| compound | case | method | remark | core-level Ru 3d5/2 binding energy (from the Fermi level, calibrated to one measured line) [eV] | core-level Ru 3d5/2 binding-energy shift (relative to the substrate's own line) [eV] |
|---|---|---|---|---|---|
| clean Ru(0001) | surface Ru atom (bonded to 9 Ru, and to Br of the adsorbate; level with the adsorbate-free surface's top heavy atom; one of 6 alike) beside reacted Br2 (split into 2 × Br (on Ru)), adsorbed at an areal density of 0.99/nm² | RPBE ΔSCF on r2SCAN+rVV10 geometries | other products may be lower | 279.69 | -0.30 |